Calculated properties

Formula & Symmetry & System & Method & Remark & Result \\
\hline
AlInSe$_{3}$ & #9 & - & DFT (LDA) & - & electron effective mass m* 0.14 m_e \\
YLaH$_{4}$ & #129 & 2/2 SL & DFT-r2SCAN & - & calculated E$_{g}$ 0.00 eV \\
Cu$_{2}$PtNiSr$_{4}$P$_{4}$ & #44 & - & GAM & - & formation energy from the elements -0.53 eV/atom \\
HfSr$_{2}$S$_{4}$ & #139 & - & DFT (LDA) & - & K$_{0}$ 72 GPa \\
FeCa$_{2}$O$_{3}$ & #164 & - & PBEsol0 & - & calculated E$_{g}$ 3.73 eV \\
InRu$_{3}$Zr$_{2}$ & #123 & same cell size and shape as Ta$_{2}$Ru$_{3}$In & DFT-PBEsol & - & phonon-limited basal-plane resistivity at 300 K 7.107 micro-ohm cm; phonon-induced electrical resistivity in the c direction at 300 K 7.088 micro-ohm cm; electron-phonon coupling constant λ 0.161; 300 K electron mean free path 22.97 nm \\
Ti4TaCo3 & P4/mmm & +0.8% uniaxial strain along [110] & r²SCAN+rVV10 & - & atomic volume 13.9 A^3/atom \\
Cu$_{2}$CaO$_{3}$ & #65 & - & MACE-MPA-0 (machine-learned potential) & without LO-TO splitting & highest phonon wavenumber at q = 0 (without LO–TO splitting) 564 cm^-1 \\
In$_{2}$Ag$_{2}$SeS$_{3}$ & #5 & +1.5% (001) biaxial strain, out-of-plane dimension fixed & DFT-PBEsol & - & elastic strain energy 4.327 meV per atom; half-trace of the in-plane stress tensor (compression negative) 1.820 GPa \\
TaAl$_{2}$C$_{3}$ & #164 & - & DFT-PBEsol & - & formation energy from the elements 0.05 eV/atom \\
InAlTe$_{2}$ & #123 & - & DFT-HSE06 & - & N(E) within ~0.4 eV of E$_{F}$ 0.367 states/eV per atom; highest zone-center phonon frequency of the computed cell 148.7 cm^-1; mixing energy relative to InTe and AlTe in the Fm$\bar{3}$m structure 42.40 meV per atom \\
beta-NaS & P63/mmc & +2% biaxial strain in the (0001) plane & DFT-PBEsol & - & lowest zone-centre optic mode frequency (negative when imaginary) 66.93 cm^-1; isotropic average of the lattice thermal conductivity tensor at 300 K 1.237 W/mK; lattice thermal conductivity perpendicular to the c axis at 300 K 1.442 W/mK; c-axis component of the lattice thermal conductivity tensor at 300 K 0.828 W/mK; orientation-averaged phonon thermal conductivity at 300 K for isotopically pure material 1.238 W/mK \\
ZrWSiGe & #25 & - & DFT (LDA) & - & N(E) within ~0.2 eV of E$_{F}$ 0.438 states/eV per atom \\
PtRh$_{2}$Co & #119 & - & WC & - & magnetic moment 0.59 μ_B/atom \\
dicalcium stannide (Ca$_{2}$Sn) & #225 & same cell size and shape as Ca$_{2}$Ge & optB86b-vdW & without LO-TO splitting & highest phonon wavenumber at q = 0 (without LO–TO splitting) 207 cm^-1 \\
AlTa$_{7}$ & #65 & - & PET-OMat-S (machine-learned potential) & - & formation energy from the elements -0.04 eV/atom \\
Pt$_{2}$WMg & #123 & - & DFT (LDA) & - & atomic volume 15.0 A^3/atom \\
YCsSe$_{2}$ & #164 & - & LDA+SOC & - & calculated E$_{g}$ 1.64 eV \\
Al$_{2}$Ga$_{3}$P$_{2}$Sb$_{3}$ & #160 & under biaxial strain of +0.5% in the (0001) plane & PET-OMAD-S (machine-learned potential) & - & elastic strain energy 0.489 meV per atom; half-trace of the in-plane stress tensor (compression negative) 0.632 GPa \\
zircon-type lutetium orthovanadate & #141 & - & DFT-r2SCAN & - & highest zone-center phonon frequency of the computed cell 923.1 cm^-1 \\
Bi$_{3}$Cs$_{3}$SeS$_{5}$ & #8 & - & DFT-PBEsol & - & K$_{0}$ 39 GPa \\
Cu$_{4}$ZrHf & #216 & - & TM & - & formation energy from the elements -0.06 eV/atom \\
Lu2CCl2 & R-3m & at 1.5 GPa & r²SCAN+D3(BJ) & without LO-TO splitting & highest phonon wavenumber at q = 0 (without LO–TO splitting) 568 cm^-1 \\
Ga$_{7}$N$_{2}$P$_{2}$As$_{3}$ & #160 & under biaxial strain of +0.75% in the (0001) plane & DFT-r2SCAN & - & a 3.779 Å; length of lattice vector c 64.14 Å; mass per unit volume 5.042 g/cc; mean nearest-neighbor separation 2.220 Å; minimum first-shell distance around Ga 1.942 Å; longest center-to-vertex distance in the Ga coordination polyhedron 2.438 Å \\